Q: What does PET-OMat-S (machine-learned potential) give for Ca4Fe4P4CN3 [I4mm]?
A: The transverse speed of sound in a polycrystal is 4.379 km/s and the elastic Debye temperature is 602.9 K.

Task: estimate the DFT-r2SCAN result for orthorhombic HfBi2Sb [#36].
Answer: transverse speed of sound in a polycrystal 1.778 km/s and elastic Debye temperature 197.1 K

Q: What does DFT-r2SCAN give for monoclinic HfLiAu3Hg [#8]?
A: The transverse speed of sound in a polycrystal is 1.289 km/s and the elastic Debye temperature is 164.0 K.

Task: estimate the MACE-MPA-0+D3(BJ) (machine-learned potential) result for monoclinic Mg2Cd2TeS3 [#8].
Answer: transverse speed of sound in a polycrystal 1.804 km/s and elastic Debye temperature 204.3 K

Task: estimate the DFT-r2SCAN result for tetragonal Ni3Pt5Si4 [#121].
Answer: transverse speed of sound in a polycrystal 1.992 km/s and elastic Debye temperature 276.5 K

Task: estimate the SevenNet-l3i5 (machine-learned potential) result for orthorhombic TaNbCo2P2 [#31].
Answer: transverse speed of sound in a polycrystal 2.867 km/s and elastic Debye temperature 409.8 K

Q: What does DFT-r2SCAN give for Hf3ZrAl2 [P-3m1]?
A: The transverse speed of sound in a polycrystal is 2.622 km/s and the elastic Debye temperature is 320.1 K.

Task: estimate the Stillinger-Weber (force field) result for orthorhombic Cd3HgSe3S [#38].
Answer: transverse speed of sound in a polycrystal 2.187 km/s and elastic Debye temperature 241.5 K